{"compound": "melt-quenched amorphous InGaZnO4 (quench rate 3 K/ps)", "system": "O atom (bonded to 2 In and 1 Ga; 3.97 Å from the defect) at interstitial H (charge +1; as a hydroxyl; nearest metals Zn at 2.4 Å, Zn at 2.5 Å, In at 2.7 Å, Ga at 2.7 Å and Zn at 2.8 Å)", "method": "HSE06 on r2SCAN geometries", "remark": "such values missed their lab check; a learned potential made the glass; includes a lasting rearrangement of the glass", "¹⁷O quadrupolar coupling constant C_Q [MHz]": 5.49}